Simulation summary

| formula | symmetry | functional | ΔE_f [eV/atom] |
|---|---|---|---|
| In3VO6 | R3 | r2SCAN+U | -2.0 |